DFT results

Crystal  Symmetry  Functional  Result  lab value
Na2MoTe4O12  C2/c  r2SCAN shifted to the HSE06 gap  static refractive index n(0) 2.11; high-frequency dielectric constant 4.45; RI at 589 nm 2.19; double refraction at long wavelengths 0.120; birefringence at a wavelength of 589 nm 0.143; Abbe value 19  -
LiAuIn2Te4  I-42m  r2SCAN+rVV10 shifted to the HSE06 gap  static refractive index n(0) 2.98; high-frequency dielectric constant 8.88; RI at 589 nm 3.51; double refraction at long wavelengths 0.114; birefringence at a wavelength of 589 nm 0.134; photon energy at which the direct absorption coefficient reaches 1 μm⁻¹ 1.08 eV  -
Li4GaAl3O8  R-3m  r2SCAN shifted to the HSE06 gap  static refractive index n(0) 1.71; high-frequency dielectric constant 2.91; RI at 589 nm 1.72; double refraction at long wavelengths 0.033; birefringence at a wavelength of 589 nm 0.034; Abbe value 79  -
In2S3  Cmc21  r2SCAN+rVV10 shifted to the HSE06 gap  static refractive index n(0) 2.51; high-frequency dielectric constant 6.29; RI at 589 nm 2.70; double refraction at long wavelengths 0.128; birefringence at a wavelength of 589 nm 0.104; photon energy at which the direct absorption coefficient reaches 1 μm⁻¹ 2.43 eV  In2S3 (I41/amd): electronic permittivity 6.5; In2S3 (γ, P-3m1): refractive index 2.84 (300 K, Sb-doped)
Pb9TiO11  P4  r2SCAN+rVV10 shifted to the HSE06 gap  static refractive index n(0) 2.47; high-frequency dielectric constant 6.08; RI at 589 nm 2.63; double refraction at long wavelengths 0.135; birefringence at a wavelength of 589 nm 0.166; photon energy at which the direct absorption coefficient reaches 1 μm⁻¹ 3.08 eV  -
Cs2Li4BiAs  Pmm2  r2SCAN+rVV10 shifted to the HSE06 gap  static refractive index n(0) 2.53; high-frequency dielectric constant 6.41; RI at 589 nm 3.10; double refraction at long wavelengths 0.044; birefringence at a wavelength of 589 nm 0.351; photon energy at which the direct absorption coefficient reaches 1 μm⁻¹ 1.76 eV  -
GaAl2Te3  C2/m  r2SCAN+rVV10 shifted to the HSE06 gap  static refractive index n(0) 2.80; high-frequency dielectric constant 7.83; RI at 589 nm 3.15; double refraction at long wavelengths 0.107; birefringence at a wavelength of 589 nm 0.098; photon energy at which the direct absorption coefficient reaches 1 μm⁻¹ 2.36 eV  -
C8H15F3N4O4  P21  r2SCAN+rVV10 shifted to the HSE06 gap  static refractive index n(0) 1.56; high-frequency dielectric constant 2.43; RI at 589 nm 1.57; double refraction at long wavelengths 0.124; birefringence at a wavelength of 589 nm 0.131; Abbe value 60  -
Ac(NO3)2Br  C2/c  r2SCAN shifted to the HSE06 gap  static refractive index n(0) 1.77; high-frequency dielectric constant 3.12; RI at 589 nm 1.80; double refraction at long wavelengths 0.044; birefringence at a wavelength of 589 nm 0.049; Abbe value 31  -
Rb2Cu2PdBr6  C2/m  r2SCAN+rVV10 shifted to the HSE06 gap  static refractive index n(0) 2.17; high-frequency dielectric constant 4.70; RI at 589 nm 3.10; double refraction at long wavelengths 0.509; birefringence at a wavelength of 589 nm 2.054; photon energy at which the direct absorption coefficient reaches 1 μm⁻¹ 1.84 eV  -
PbZnBr4  I41/amd  r2SCAN shifted to the HSE06 gap with spin–orbit coupling  static refractive index n(0) 2.12; high-frequency dielectric constant 4.48; RI at 589 nm 2.24; double refraction at long wavelengths 0.002; birefringence at a wavelength of 589 nm 0.018; Abbe value 11  -
FrTlTe2  I4/mcm  r2SCAN+rVV10 shifted to the HSE06 gap  static refractive index n(0) 2.78; high-frequency dielectric constant 7.74; RI at 589 nm 3.83; double refraction at long wavelengths 0.334; birefringence at a wavelength of 589 nm 0.258; photon energy at which the direct absorption coefficient reaches 1 μm⁻¹ 1.89 eV  -
Sr3PBr3  I4132  r2SCAN+rVV10 shifted to the HSE06 gap  static refractive index n(0) 2.00; high-frequency dielectric constant 4.00; RI at 589 nm 2.12; photon energy at which the direct absorption coefficient reaches 1 μm⁻¹ 2.82 eV; theoretical absorption onset relative to the band gap 0.11 eV; photon energy at which the direct absorption coefficient reaches 10 μm⁻¹ 3.22 eV  -
Li2SrCaBi2  P-3m1  r2SCAN shifted to the HSE06 gap with spin–orbit coupling  static refractive index n(0) 3.38; high-frequency dielectric constant 11.4; RI at 589 nm 4.07; double refraction at long wavelengths 0.200; birefringence at a wavelength of 589 nm 0.364; photon energy at which the direct absorption coefficient reaches 1 μm⁻¹ 0.88 eV  -
BaPuBr4  C2/c  r2SCAN+rVV10 shifted to the HSE06 gap  static refractive index n(0) 2.09; high-frequency dielectric constant 4.38; RI at 589 nm 2.41; double refraction at long wavelengths 0.329; birefringence at a wavelength of 589 nm 0.970; photon energy at which the direct absorption coefficient reaches 1 μm⁻¹ 1.58 eV  -
NiNb2O6  P-1  r2SCAN+U shifted to the HSE06 gap  static refractive index n(0) 2.13; high-frequency dielectric constant 4.55; RI at 589 nm 2.19; double refraction at long wavelengths 0.097; birefringence at a wavelength of 589 nm 0.108; Abbe value 27  -
C12H14O7  P21  r2SCAN+rVV10 shifted to the HSE06 gap  static refractive index n(0) 1.62; high-frequency dielectric constant 2.62; RI at 589 nm 1.64; double refraction at long wavelengths 0.079; birefringence at a wavelength of 589 nm 0.084; Abbe value 54  -
Cs2Hg3Cl8  C2/m  r2SCAN+rVV10 shifted to the HSE06 gap  static refractive index n(0) 1.75; high-frequency dielectric constant 3.06; RI at 589 nm 1.79; double refraction at long wavelengths 0.169; birefringence at a wavelength of 589 nm 0.185; Abbe value 28  -
C6H4N2O7U  P212121  r2SCAN+rVV10 shifted to the HSE06 gap  static refractive index n(0) 1.78; high-frequency dielectric constant 3.17; RI at 589 nm 1.82; double refraction at long wavelengths 0.224; birefringence at a wavelength of 589 nm 0.255; Abbe value 28  -
C15H12ClNO5  P-1  r2SCAN+rVV10 shifted to the HSE06 gap  static refractive index n(0) 1.80; high-frequency dielectric constant 3.25; RI at 589 nm 1.87; double refraction at long wavelengths 0.462; birefringence at a wavelength of 589 nm 0.538; Abbe value 15  -
Ca2CeZrP4  P2/m  r2SCAN shifted to the HSE06 gap  static refractive index n(0) 4.13; high-frequency dielectric constant 17.0; RI at 589 nm 3.17; double refraction at long wavelengths 0.566; birefringence at a wavelength of 589 nm 0.213; photon energy at which the direct absorption coefficient reaches 1 μm⁻¹ 0.66 eV  -
Fr2InGaI6  Fm-3m  r2SCAN+rVV10 shifted to the HSE06 gap  static refractive index n(0) 2.74; high-frequency dielectric constant 7.50; RI at 589 nm 1.87; photon energy at which the direct absorption coefficient reaches 1 μm⁻¹ 1.32 eV; theoretical absorption onset relative to the band gap 0.87 eV; photon energy at which the direct absorption coefficient reaches 10 μm⁻¹ 1.32 eV  -
KSr2Ta3O10  P4/mmm  r2SCAN shifted to the HSE06 gap  static refractive index n(0) 1.93; high-frequency dielectric constant 3.74; RI at 589 nm 1.97; double refraction at long wavelengths 0.053; birefringence at a wavelength of 589 nm 0.052; Abbe value 35  -
AgNiF4  P21/c  r2SCAN+U shifted to the HSE06 gap  static refractive index n(0) 1.87; high-frequency dielectric constant 3.50; RI at 589 nm 2.11; double refraction at long wavelengths 0.193; birefringence at a wavelength of 589 nm 0.282; photon energy at which the direct absorption coefficient reaches 1 μm⁻¹ 2.37 eV  -
C17H15N3S2  P-1  r2SCAN+rVV10 shifted to the HSE06 gap  static refractive index n(0) 1.89; high-frequency dielectric constant 3.58; RI at 589 nm 1.96; double refraction at long wavelengths 0.379; birefringence at a wavelength of 589 nm 0.444; Abbe value 16  -
Ag2InBS4  I-4  r2SCAN shifted to the HSE06 gap  static refractive index n(0) 2.53; high-frequency dielectric constant 6.42; RI at 589 nm 2.74; double refraction at long wavelengths 0.032; birefringence at a wavelength of 589 nm 0.021; photon energy at which the direct absorption coefficient reaches 1 μm⁻¹ 2.47 eV  -
Ba2MnTeSe2  Pnma  r2SCAN+rVV10 shifted to the HSE06 gap  static refractive index n(0) 2.40; high-frequency dielectric constant 5.77; RI at 589 nm 2.59; double refraction at long wavelengths 0.052; birefringence at a wavelength of 589 nm 0.090; photon energy at which the direct absorption coefficient reaches 1 μm⁻¹ 2.82 eV  -
Pm3OSF5  Pm  r2SCAN shifted to the HSE06 gap  static refractive index n(0) 1.88; high-frequency dielectric constant 3.54; RI at 589 nm 1.92; double refraction at long wavelengths 0.072; birefringence at a wavelength of 589 nm 0.083; Abbe value 36  -
Ba3Bi2TeO9  P-3c1  r2SCAN shifted to the HSE06 gap  static refractive index n(0) 2.19; high-frequency dielectric constant 4.82; RI at 589 nm 2.30; double refraction at long wavelengths 0.047; birefringence at a wavelength of 589 nm 0.050; Abbe value 14  -
ordered K0.4Li0.6F  Amm2  r2SCAN shifted to the HSE06 gap  static refractive index n(0) 1.37; high-frequency dielectric constant 1.89; RI at 589 nm 1.38; double refraction at long wavelengths 0.011; birefringence at a wavelength of 589 nm 0.012; Abbe value 110  -
KCrH2F6  C2/c  r2SCAN+U shifted to the HSE06 gap  static refractive index n(0) 1.41; high-frequency dielectric constant 1.98; RI at 589 nm 1.42; double refraction at long wavelengths 0.051; birefringence at a wavelength of 589 nm 0.052; Abbe value 75  -
KTlUCl6  P-31c  r2SCAN+U shifted to the HSE06 gap  static refractive index n(0) 1.69; high-frequency dielectric constant 2.86; RI at 589 nm 1.72; double refraction at long wavelengths 0.023; birefringence at a wavelength of 589 nm 0.026; Abbe value 30  -